DFT results

[PBEsol] Pb2SeTe (Imma): ΔHf = -0.4 eV atom⁻¹
[LDA] InPS2Te2 (C2) (remark: doubtful: it includes the strain energy of another functional's geometry): ΔHf = -0.1 eV atom⁻¹
[SevenNet-l3i5 (machine-learned potential)] Ta2NbPO2 (Pm, #6) (remark: doubtful: it relaxed to a cell whose proportions differ from the given one's by over 8%): ΔHf = -1.3 eV atom⁻¹
[PBEsol] CoNiAl2 (Imm2, #44) (remark: doubtful: it includes the strain energy of another functional's geometry): ΔHf = -0.6 eV atom⁻¹